Calculated properties

Crystal & Case & Theory & Remark & Surface stress along the 4.75 Å cell edge (tensile positive) [N/m] & Surface stress in the in-plane direction orthogonal to the 4.75 Å edge of the surface cell (positive values tensile) [N/m] & Unsigned shear surface stress along the cell's 4.75 Å side [N/m] \\
\hline
freestanding (01$\bar{1}$2)-oriented α-Al$_2$O$_3$ (corundum structure, R$\bar{3}$c) film 8 cation layers thick & indexed on a 4.8 × 4.8 × 13.0 Å cell, with 1 × (3 O replaced by 2 N) on each face per 24 Å² cell & r²SCAN+rVV10 & not checked against measurements & -0.52 & -0.58 & 0.00 \\